- BaCu2SbAs (P4/nmm, tetragonal): r2SCAN meta-GGA interband ε2 (0.5 eV) 52, interband ε2 (0.75 eV) 29, interband ε2 (1 eV) 12, interband ε2 (1.25 eV) 6.4, interband ε2 (1.5 eV) 5.5, interband ε2 (2 eV) 5.5